| formula | symmetry | system | functional | remark | result |
|---|---|---|---|---|---|
| HCOOH* → HCO* + OH* on Co(0001) | - | - | RPBE//rev-vdW-DF2 | not checked against measurements | reaction energy (each species adsorbed separately) 0.14 eV |
| InGaZnO$_{4}$ | No. 10 | $\mathrm{O_{i}}$–$\mathrm{H_{i}}$ complex, ordered-cation model, N↑ − N↓ equivalent to 1 μB at q = +2 and 0 μB at q = +1, q = +1 not in its lowest-energy configuration but a metastable one | HISS + one-dimensional multiphonon theory with HSE06 coupling | the pair isn't bound at some charges; one vibration describes it poorly; other routes probably dominate; such values missed their lab check badly, and real capture can be far faster | direct multiphonon capture cross-section at 300 K (electron capture at charge +2) 1.2e-22 cm² |
| Ti in the Σ = 5 (210) symmetric tilt boundary of fcc Rh, tilt axis [001] | - | solute in place of Rh, solute density per area 3.1 nm⁻² | r²SCAN + Landauer transport | this method missed its lab check on pure metals' clean boundaries; may not be converged | specific resistance added to the clean boundary's 0.167 fΩ m²; specific resistance 0.476 fΩ m²; mean electron reflection probability 52.8 %; Landauer conductance per area 1.111 ×10¹⁵ S/m² |
| gaseous Hf(SMe)4⁻ | - | doublet, anion of: tetrakis(methanethiolato)hafnium | ωB97X-D3(BJ) | - | shortest Hf-S distance (center to ligand) 2.457 Å; longest Hf-S distance (center to ligand) 2.462 Å; smallest S-Hf-S angle 103 degrees; largest S-Hf-S angle 119 degrees |
| single Mo adatom on a bilayer of Pd adopting the in-plane lattice of Mo(110) | - | - | r²SCAN+rVV10 | this method missed its lab check on metal adatoms; a lower site may have been missed; the adatom is metastable, as it's lower once it enters or rearranges the surface; the adatom is partly embedded, or the surface buckles under it; the added element's arrangement is assumed | adsorption energy from the free atom (negative if bound) -4.036 eV |
| stack of 5 WS$_{2}$ monolayers arranged as AbA CaC AcA CaC AbA | - | stacking written from the bottom layer up, anion sites capitalized | HSE06 on r²SCAN+rVV10 geometries | not checked against measurements | conduction band minimum relative to the vacuum above (at 0.53 of the way from Γ to K) -3.882 eV; share of the conduction band minimum on layer 1 from the bottom 6 %; share of the conduction band minimum on layer 2 from the bottom 25 %; share of the conduction band minimum on layer 3 from the bottom 38 %; share of the conduction band minimum on layer 4 from the bottom 25 %; share of the conduction band minimum on layer 5 from the bottom 6 % |
| GaCl$_{3}$/β-Si$_{3}$N$_{4}$(0001) adsorption system with site densities of 6.0 per nm² for NH$_{2}$ and 6.0 per nm² for NH | - | molecularly adsorbed at 0.67 per nm² | RPBE-D3//r²SCAN+rVV10 | not checked against measurements; counts from the monomer, though the vapour can be largely dimers | adsorption energy (negative if bound) -1.90 eV |
| decomposition of adsorbed CH$_{2}$NCH$_{2}$ to adsorbed CH$_{2}$N and adsorbed CH$_{2}$ on Hf/N-terminated HfN(100) | - | - | r²SCAN+rVV10//rev-vdW-DF2 | not checked against measurements; the program warned about an electronic state | reaction energy (each species adsorbed separately) 0.12 eV |
| gaseous Zn(NEtMe)2 | - | name: bis(ethylmethylamido)zinc | ωB97M-V without VV10//ωB97X-D3(BJ) | not checked against measurements | mean static electronic polarizability 18.1 Å³ |
| amorphous Ta2O5 with 4.7 OH per nm² | - | reaction [C2H3O2]* + Ru(tmm)(CO)3 → [C2H3O2]Ru(tmm)(CO)2* + CO (Ru(tmm)(CO)3 = tricarbonyl(trimethylenemethane)ruthenium) at a full inhibitor layer of acetic acid (bound by AcOH + OH* → C2H3O2* + H2O; 3.9 per nm²), 1.27 nm² cell, gas at 10 Pa | transition-state theory on optB88-vdW//r²SCAN+rVV10 | not checked against measurements; from a constrained structure, not a true saddle; one patch of a glass that a learned potential made; the slab has a lower form; with estimated vibrations | log10 of the rate constant of the reaction from the adsorbed state in s⁻¹ (250 °C) -4.7 |
| WC | No. 187 | vacancy-mediated migration of Co, C-substitutional, in a pair with V_C, rich limits at Δμ$_{i}$ = 0 or zero vacancy formation energy, whichever is reached first, without other compounds | optB86b-vdW on r²SCAN geometries | the same calculation in r2SCAN missed its lab check; diffusion in real samples may be far faster | activation energy of diffusion with equilibrium vacancies (W-rich) 4.38 eV; activation energy of diffusion with equilibrium vacancies (C-rich) 4.87 eV |
| m-HfO2 | - | Tc on Hf's site, net spin 0 μB at charge -3 and 1 μB at charge -4, in a metastable form at charge -3 | DD-r²SCAN | one charge is never the lowest (negative U); a lower electronic state was found; such values missed their lab check | relaxation energy (charge -3, from the geometry of charge -4) 1.06 eV; Huang Rhys factor (charge -3, from the geometry of charge -4) 33; effective phonon energy (charge -3, along the -3/-4 configuration coordinate) 26 meV; relaxation energy (charge -4, from the geometry of charge -3) 1.10 eV; Huang Rhys factor (charge -4, from the geometry of charge -3) 33; effective phonon energy (charge -4, along the -3/-4 configuration coordinate) 27 meV |
| electron-attachment-induced fragmentation of vapor-phase CrOCl$_{2}$ into CrOCl⁻ and neutral Cl | - | - | r²SCAN-D4//ωB97X-D3(BJ) | not checked against measurements | thermochemical threshold energy at 0 K 2.02 eV |
| (001) surface of SnF$_{4}$ | - | reaction Sn* + 4 F* + 2 HNMe2(g) → Sn vacancy + SnF2(NMe2)2(g) + 2 HF(g) at a top Sn atom (originally bonded to 6 F), 1.65 nm² surface cell | HSE06-D3(BJ)//r²SCAN+rVV10 | r2SCAN+rVV10 missed its lab check on which materials etch | overall reaction energy per atom removed 4.71 eV |
| interstitial H near the interface of SiO$_{2}$ on Si$_{0.75}$Ge$_{0.25}$(001) strained to Si | - | depth 8.3 Å in Si$_{0.75}$Ge$_{0.25}$ from interface 1, 1 Ge + 1 Si neighbours for q = +1, 1 Si for q = -1 | DFT-HSE06 | one site in one model; this method missed its lab check | effective correlation energy U (charge 0) -0.41 eV |
| a 6-atom Ir cluster on monolayer 1T-PtSe2 | - | lowest form found, unreacted with the surface | DFT-PBEsol | the same calculation in r2SCAN+rVV10 missed its lab check; rests on an intact structure that is metastable against reacting with the surface; the program warned about an electronic state | binding energy per atom against isolated adatoms (positive if bound) 1.98 eV; energy to detach one atom as an isolated adatom 2.31 eV; energy per atom relative to the bulk metal 2.63 eV; binding energy per atom against free atoms (positive if bound) 5.74 eV; energy to split into adsorbed clusters of 4 and 2 atoms 3.28 eV; energy to split into adsorbed clusters of 3 and 3 atoms 4.06 eV |
| InGaZnO4 (R3m) with Ge on 11.1% of the Ga sites (1.4×10²¹ cm⁻³) | - | crystal with Ga and Zn in separate layers, periodic array of neutral dopants, at the undoped r2SCAN lattice, no spin-orbit coupling | LAK on r²SCAN geometries | not checked against measurements | Fermi level above the conduction band edge (undoped host with as many electrons in rigid bands) 1.309 eV; density of states at the Fermi level (undoped host with as many electrons in rigid bands) 2.1e+21 per eV per cm³ |
| the aqueous cleavage of the In-O bond of In(OH)2(H2O)-OIn(OH)2(H2O) (a cluster model of In2O3) by NH3 | - | 3 further explicit waters, etchant at 1 mol/L, a path on which the metal first binds the new group | LC-ωPBE-D3(BJ)/SMD//B3LYP-D4 | this method missed its lab check; the metal has fewer neighbors than in many solids, so may react far more easily than its film; the metal may hold too few waters; ωB97M-V's barriers on metals are below measured ones; forms with a further bridge, which can be much lower, were left out | Gibbs energy barrier at 25 °C (largest rise from the reactants or any minimum reached first) 40.9 kJ/mol; log10 of the Eyring rate per bond in s⁻¹ (25 °C, 1 mol/L of etchant) 5.6 |
| conversion of Al(CH$_{3}$CH(CH$_{2}$)CH$_{3}$)Br$_{2}$(ad) to Al(CH$_{3}$CH(CH$_{2}$)CH$_{3}$)Br(ad) + Br(ad) on the mixed Al/Sc termination of Al$_{3}$Sc(111) | - | - | harmonic transition-state theory on r²SCAN+rVV10//rev-vdW-DF2 | the same calculation in rev-vdW-DF2 missed its lab check on barriers | log10 of the forward rate constant in s⁻¹ (200 °C) 11.4; log10 of the forward rate constant in s⁻¹ (300 °C) 11.5; log10 of the forward rate constant in s⁻¹ (400 °C) 11.6; log10 of the backward rate constant in s⁻¹ (300 °C, per site at unit coverages) 9.5; log10 of the reaction probability per collision from the gas (300 °C) 0.0 |
| dried amorphous SiO$_{2}$ surface with strained, exposed Si and a free OH density of 1.4 nm⁻² | - | Hf atom (bonded to 4 I, and to O of the surface) of intact adsorbed HfI4, at a coverage of 0.69/nm² | r²SCAN ΔSCF on r²SCAN+rVV10 geometries | not checked against measurements; one small patch, and a learned potential made the glass; the surface is metastable, as it has a lower form; at best metastable, as a reacted form is lower; less sure for a transition metal in a compound | core-level Hf 4f7/2 binding-energy shift (relative to Hf bonded to 4 I in gaseous HfI4) -0.51 eV; initial-state part of the Hf 4f7/2 shift (relative to Hf bonded to 4 I in gaseous HfI4) 0.10 eV; final-state (screening) part of the Hf 4f7/2 shift (relative to Hf bonded to 4 I in gaseous HfI4) -0.61 eV |
| reaction Ta((CH3)3CN)(NH)* → Ta((CH3)3CNH)N* on N-terminated ε-TaN(10-11) | - | - | rev-vdW-DF2 | - | N-H distance in the transition state (breaking bond) 1.34 Å; N-H distance in the transition state (forming bond) 1.45 Å; magnitude of the transition state's imaginary frequency (rigid slab) 1550 cm-1; net Bader charge on the adsorbate in the transition state -0.14 e; zero-point correction to the forward barrier -0.11 eV |
| a-In–Ga–Zn–O with cation ratio In:Ga:Zn = 2:2:1 | - | O atom (bonded to 1 In and 2 Ga; 3.81 Å from the defect) at interstitial H (charge +1; as a hydroxyl; nearest metals Ga at 2.4 Å, In at 2.5 Å, Ga at 2.5 Å, Zn at 2.6 Å and Ga at 2.9 Å) | HSE06 on r²SCAN geometries | such values missed their lab check; a learned potential made the glass | quadrupole coupling C_Q of ¹⁷O 4.36 MHz |
| YCoC$_{2}$ | No. 38 | r2SCAN-relaxed structure, a < b < c | LAK + Boltzmann transport with a constant relaxation time | the same calculation in r2SCAN missed its lab check on Hall coefficients for a constant mean free path; the mean Hall coefficient's sign depends on the scattering that is assumed | ordinary weak-field Hall coefficient at 295 K (negative if electron-like) (field along a) 5.39 ×10⁻¹⁰ m³/C; ordinary weak-field Hall coefficient at 295 K (negative if electron-like) (field along b) 2.77 ×10⁻¹⁰ m³/C; ordinary weak-field Hall coefficient at 295 K (negative if electron-like) (field along c) -9.16 ×10⁻¹⁰ m³/C; ordinary weak-field Hall coefficient at 295 K (negative if electron-like) (averaged over directions) -0.335 ×10⁻¹⁰ m³/C |
| reaction Ru(EtCp)* → Ru(cyclo[C(CHCH3)CHCHCHCH])* + H* on Ru(0001) | - | - | harmonic transition-state theory on optB88-vdW//rev-vdW-DF2 | the same calculation in rev-vdW-DF2 missed its lab check on barriers | log10 of the forward rate constant in s⁻¹ (200 °C) 5.0; log10 of the forward rate constant in s⁻¹ (300 °C) 6.3; log10 of the forward rate constant in s⁻¹ (400 °C) 7.2; log10 of the backward rate constant in s⁻¹ (300 °C, per site at unit coverages) 6.8 |